formula, space group, functional, result
YScPd2Sb2, Pm, DFT-r2SCAN, mean Bader basin volume V_Bader of Y 15.6 Å3; mean Bader basin volume V_Bader of Sc 11.9 Å3; mean Bader basin volume V_Bader of Pd 23.0 Å3; mean Bader basin volume V_Bader of Sb 30.7 Å3
orthorhombic PaAuCsS₃, Cmcm, r2SCAN+rVV10, mean Bader basin volume V_Bader of Cs 35.9 Å3; mean Bader basin volume V_Bader of Au 22.7 Å3; mean Bader basin volume V_Bader of Pa 19.9 Å3; mean Bader basin volume V_Bader of S 28.8 Å3